Calculated properties

Calculations on the aqueous equilibrium [SbF2(OH)(H2O)2] ⇌ [SbF2(OH)2]⁻ + H2O + H⁺ with ωB97M-V/SMD//B3LYP-D4 with 12 explicit outer waters plus a DLPNO-CCSD(T) correction found without them (remark: the same calculation in ωB97M-V/SMD missed its lab check; the method's mean absolute error on like measurements is 1.9 log units; a structure keeps a stray imaginary mode) yield a −log₁₀ Ka (T = 25 °C) of 4.5.